crystal & space group & method & bulk elastic modulus [GPa] \\
\hline
Mg$_{5}$Hf$_{7}$Zr$_{2}$N$_{14}$ & C2/m, No. 12 & DFT (r2SCAN) & 223 \\
IrZnGa & Fdd2, No. 43 & DFT (r2SCAN) & 188 \\
GaVO$_{4}$ (gallium orthovanadate) & P$\bar{1}$, No. 2 & r2SCAN+U & 104 \\
YOI (yttrium oxide iodide) & P4/nmm, No. 129 & r2SCAN+rVV10 & 37 \\